Calculations on As1 P1 Sr3 (P21/c, monoclinic) with G0W0 with spin-orbit coupling yield a calculated band gap E_g of 1.37 eV.
Calculations on Cu2 Ge1 S2 Te1 (001) (Cc, monoclinic) with r2SCAN+rVV10 yield a specific surface energy of 0.42 J m-2.
Calculations on La5 Pb3 Se1 (P63/mcm, hexagonal) with DFT (r2SCAN) yield an E_form of -1.17 eV per atom.
Calculations on Cr2 Ga4 O9 (P-3c1, trigonal) with DFT (r2SCAN) yield an E_form of -2.17 eV per atom.
With hybrid DFT (HSE06), we obtain for Na2SO3 (P-3) a calculated band gap E_g of 6.46 eV.
With r2SCAN+rVV10, we obtain for Ga4 Sb2 Si1 Te1 (I-42m, tetragonal) a density of 5.22 g/cm³, an energy above the lowest-energy combination of other phases of 20 meV atom⁻¹ and a cohesive energy of the solid of 3.32 eV per atom.
With r2SCAN+rVV10, we obtain for Hg3 In4 S1 (01-18) (R-3m, rhombohedral) a specific surface energy of 0.51 J m-2.
Calculations on ordered ScMg0.5Zn1.5 (110) (P4/mmm, tetragonal) with DFT (r2SCAN) yield a specific surface energy of 1.21 J m-2.